{"formula": "YScO3/SrHf0.5Ti0.5O3 on SrTiO3(001)", "xc": "a dielectric-dependent hybrid+SOC", "valence band offset of YScO3 with respect to SrHf0.5Ti0.5O3 [eV]": 0.463, "computed band gap E_g of YScO3 [eV]": 6.835, "computed band gap E_g of SrHf0.5Ti0.5O3 [eV]": 4.808}
{"formula": "BaxCa1−xTiO3 (x = 0.5)/potassium tantalate heterojunction grown on KTaO3(001)", "xc": "a dielectric-dependent hybrid+SOC", "valence band offset of Ba0.5Ca0.5TiO3 with respect to KTaO3 [eV]": 0.306, "computed band gap E_g of Ba0.5Ca0.5TiO3 [eV]": 3.302, "computed band gap E_g of KTaO3 [eV]": 3.775}
{"formula": "β-Ga2O3/β-(InxGa1−x)2O3 (x = 0.25) heterojunction grown on β-In0.25Ga1.75O3(−201)", "xc": "a dielectric-dependent hybrid+SOC", "remark": "this method failed a lab check: barrier for holes", "valence band offset of β-Ga2O3 with respect to β-In0.5Ga1.5O3 [eV]": -0.218}
{"formula": "β-(AlxGa1−x)2O3 (x = 0.75)/β-Ga2O3 heterojunction grown on β-Al0.75Ga1.25O3(001)", "xc": "a dielectric-dependent hybrid+SOC", "remark": "this method failed a lab check: barrier for holes", "valence band offset of β-Al1.5Ga0.5O3 with respect to β-Ga2O3 [eV]": -0.269}
{"formula": "germanium/AlP1−xSbx (x = 0.125) heterojunction grown on GaAs(110)", "xc": "HSE06+SOC", "valence band offset of Ge with respect to AlP0.875Sb0.125 [eV]": 1.208, "computed band gap E_g of Ge [eV]": 0.711, "computed band gap E_g of AlP0.875Sb0.125 [eV]": 1.683}
{"formula": "β-(AlxGa1−x)2O3 (x = 0.375)/β-(AlxGa1−x)2O3 (x = 0.75) heterojunction grown on β-Al1.5Ga0.5O3(−201)", "xc": "a dielectric-dependent hybrid+SOC", "remark": "this method failed a lab check: barrier for holes", "valence band offset of β-Al0.75Ga1.25O3 with respect to β-Al1.5Ga0.5O3 [eV]": 0.248}
{"formula": "BiAl0.25Y0.75O3/BaSnO3 on LaInO3(001)", "xc": "a dielectric-dependent hybrid+SOC", "valence band offset of BiAl0.25Y0.75O3 with respect to BaSnO3 [eV]": 1.275, "computed band gap E_g of BiAl0.25Y0.75O3 [eV]": 3.546, "computed band gap E_g of BaSnO3 [eV]": 3.041}
{"formula": "AlxGa1−xN (x = 0.875)/AlxGa1−xN (x = 0.6875) heterojunction grown on AlN(0001)", "xc": "HSE06+SOC", "remark": "this method failed a lab check: barrier for holes", "valence band offset of Al0.875Ga0.125N with respect to Al0.6875Ga0.3125N [eV]": -0.217}